Simulation summary

Be4 Pt5 Zn1 (P4/mmm) / DFT (r2SCAN) / real part ε1 of the complex permittivity for 633 nm light: -5.8 / imaginary part of the dielectric function at 633 nm: 17
NbIrCuIn (F-43m) / DFT (r2SCAN) / bulk elastic modulus: 197 GPa
ordered VSe0.5S1.5 (C2/m) / r2SCAN+rVV10 / Vzz(Se): -11.3 ×10²¹ V/m² / Se-site field-gradient asymmetry parameter: 0.81
Cs1 La2 Li1 O4 (Cmcm) / DFT (r2SCAN) / conduction-band effective mass: 0.84 m₀
LaZrNi2P2 (P-3m1) / DFT (r2SCAN) / lightness in the CIE L*a*b* color space: 70 / CIE 1976 a* coordinate: 0.00 / CIE b*: 0.00 / metric chroma C*ab: 0.00
B1 Te1 Zr3 (Cmcm) / DFT (r2SCAN) / average Bader volume per Zr atom: 16.6 Å³ / average Bader volume per B atom: 17.6 Å³ / average Bader volume per Te atom: 30.3 Å³
Cu1 Ga1 Y1 (P63/mmc) / DFT (r2SCAN) / absorption cross section per unit volume of a small sphere in water from 400 to 700 nm: 28 μm²/μm³ / absorption cross section per unit volume of a small sphere in water from 700 to 1350 nm: 6.5 μm²/μm³
In1 S6 Se2 Ti5 (C2/m) / DFT (r2SCAN) / EF-referenced center of mass of the occupied Se 4p partial DOS: -3.42 eV / 3p-projected electron count per S site in the occupied bands: 4.6 / EF-referenced center of mass of the occupied S 3p partial DOS: -4.26 eV
defect chalcopyrite zinc gallium sulfide (I-4) / hybrid DFT (HSE06) / computed Eg^dir: 3.55 eV / computed band gap with SOC: 3.52 eV
Rb2TlZn2F7 (I4/mmm) / DFT (r2SCAN) / average Bader volume per Rb atom: 24.5 Å³ / average Bader volume per Tl atom: 24.0 Å³ / average Bader volume per Zn atom: 8.5 Å³ / average Bader volume per F atom: 13.7 Å³
SrSiO3 (Pm-3m) / r2SCAN shifted to the HSE06 gap / static refractive index n(0): 1.87 / high-frequency dielectric constant: 3.50 / refractive index at a wavelength of 589 nm: 1.89 / Abbe value: 71 / absorption threshold for vertical transitions at α = 1 μm⁻¹: 5.44 eV / computed absorption edge offset above Eg: 0.71 eV [measured: SrSiO3 (monoclinic): refractive index 1.599 (at 589 nm, smaller of two listed indices)]
Sr2PtIn2 (C2/m) / DFT (r2SCAN) / bulk elastic modulus: 43 GPa
Co3 Li5 O8 (C2/m) / r2SCAN+U / formation energy: -1.7 eV/atom
As1 Co1 Rh1 (F-43m) / DFT (r2SCAN) / Drude plasma frequency: 4.87 eV / Fermi-surface rms average of vF: 5.74 ×10⁵ m/s / resistivity–mean free path product (ρλ): 12.2 ×10⁻¹⁶ Ω m²
Fe1 Hf1 Zr1 (C2/m) / DFT (r2SCAN) (remark: With all its spins parallel, the crystal lies 8.3 meV per spin above this order in r2SCAN, which is far less than in the model. So its spins don't follow the model, and none of these values can be relied on) / mean local plus induced spin moment per Fe atom: 0.90 μB
Ag1 In1 S1 Se1 (I212121) / r2SCAN+rVV10 / Vzz(Se): -15.7 ×10²¹ V/m² / Se-site field-gradient asymmetry parameter: 0.75 / Vzz(S): -7.47 ×10²¹ V/m² / S-site field-gradient asymmetry parameter: 0.64 / S quadrupolar coupling magnitude: 12.5 MHz / highest pure quadrupole resonance frequency of sulfur: 6.68 MHz